DFT results

* Zr4AlAs in P4/mcc: GGA-PBEsol bulk modulus 120 GPa
* Ti2Ir2SiGe in P-6m2: GGA-PBEsol bulk modulus 219 GPa
* Sc8MnFeCu6 in Fmmm: PET-OMat-S (machine-learned potential) bulk modulus 80 GPa
* TaGa2Al in I4/mmm: GGA-PBEsol bulk modulus 139 GPa
* Y6Al2N in Fm-3m: GGA-PBEsol bulk modulus 66 GPa
* Sn3Si2GeN8 in Cm: GGA-PBEsol bulk modulus 215 GPa
* rock-salt SrPo: HSE bulk modulus 32 GPa
* MgSc2Ge2 in P4/mbm: GGA-PBEsol bulk modulus 86 GPa